DFT results

formula; system; method; remark; result
amorphous phase of InGaZnO₄ (270 K/ps quench); "Ga atom (neighbours O at 1.85, 1.91, 1.96 and 2.06 Å; H at 1.67 Å; nearest metal Zn at 3.05 Å; 1.67 Å from the defect) at interstitial H (charge -1; as H on metal; nearest metals Ga at 1.7 Å, In at 2.3 Å, Ga at 2.5 Å, Ga at 2.6 Å and Zn at 3.1 Å)"; HSE06 on r2SCAN geometries; "such values missed their lab check; a learned potential made the glass; usually not the lowest form at this charge; the sign means little, as η is near 1"; "⁷¹Ga C_Q 11.6 MHz; quadrupolar asymmetry 0.92"
amorphous Ga2O3; "Ga atom (bonded to 4 O; 3.06 Å from the defect) at an O vacancy holding one H (charge +1; as H on metal; the missing O was bonded to 3 Ga; nearest metals Ga at 1.7 Å, Ga at 1.9 Å, Ga at 2.5 Å, Ga at 3.1 Å and Ga at 3.5 Å)"; HSE06 on r2SCAN geometries; "such values missed their lab check; a learned potential made the glass"; ⁷¹Ga C_Q 28.5 MHz